{"formula": "bare Ir(111)", "case": "reaction Ru(EtCp)2 → C14H17Ru* + H* (by C-H scission; Ru(EtCp)2 = bis(ethylcyclopentadienyl)ruthenium), 1.02 nm² cell", "xc": "r2SCAN+rVV10", "remark": "crowded by its periodic images", "qB(reacting Ir, TS) from Bader charge analysis [e]": 0.07, "qB(reacting C, TS) from Bader charge analysis [e]": -0.23, "qB(reacting H, TS) from Bader charge analysis [e]": 0.04}